HISS+SOC gives the tetragonal Zr2Pd2AlSb(110) surface in I-42d (6.6 Å film) a theoretical energy band gap of 0.00 eV.
HSE06 gives a (010)-oriented film of BeZnSe2 (about 8 Å thick ({110} on the underlying cubic axes), with Te for the outermost Se) a theoretical energy band gap of 2.08 eV.